First-principles data

[DFT (LDA)] Na2IrF6 in P-31m, at 15 GPa (remark: doubtful: it relaxed to a cell whose proportions differ from the given one's by over 8%): net spin moment = 0.10 Bohr magnetons per atom
[MN15-L] rutile vanadium dioxide, [110] axis strained uniaxially by -2.25%: net spin moment = 0.33 Bohr magnetons per atom
[DFT-PBEsol] FePd2Zn in I4/mmm, all spins aligned parallel: net spin moment = 0.88 Bohr magnetons per atom
[GAM] PbVF6 in R-3m: net spin moment = 0.12 Bohr magnetons per atom
[DFT-PBEsol] MoCo5 in Cmmm, under biaxial strain of +3% in the (100) plane, other dimensions fixed: net spin moment = 0.81 Bohr magnetons per atom
[EV93] Co3Sn4 in C2/m, ferromagnetic configuration: net spin moment = 0.21 Bohr magnetons per atom
[MS-B86bl] Ca2FeBiO6 in C2/m (remark: not the ground state): net spin moment = 0.30 Bohr magnetons per atom
[HSEsol] Co3NiAl2 in Cm, ε_biax = -0.8% in the (100) plane: net spin moment = 0.97 Bohr magnetons per atom
[DFT (LDA)] LaCo2Zn2 in I4/mmm, lattice parameters set to LaPt2Zn2 values: net spin moment = 0.34 Bohr magnetons per atom
[rVV10+U] LaMnSbO6 in P312, ε_biax = -2% in the (0001) plane: net spin moment = 0.33 Bohr magnetons per atom
[DFT-r2SCAN] Fe2IrZn in Cmmm, 120° spin-spiral state (remark: doubtful: it relaxed to a cell whose proportions differ from the given one's by over 8%): net spin moment = 0.00 Bohr magnetons per atom
[DFT-r2SCAN] CrMnCo4Al2 in P4/mmm: net spin moment = 0.88 Bohr magnetons per atom
[DFT (LDA)] USiS in P4/nmm, under biaxial strain of +2.4% in the (001) plane, other dimensions fixed: net spin moment = 0.55 Bohr magnetons per atom
[DFT-PBEsol] Mn3FePd4 in P2/m, under biaxial strain of +1% in the (001) plane, other dimensions fixed: net spin moment = 2.03 Bohr magnetons per atom
[EV93] Co2AgPd in P21/m: net spin moment = 0.94 Bohr magnetons per atom
[DFT-r2SCAN] Mn2IrCo2PdAl2 in P4mm: net spin moment = 1.21 Bohr magnetons per atom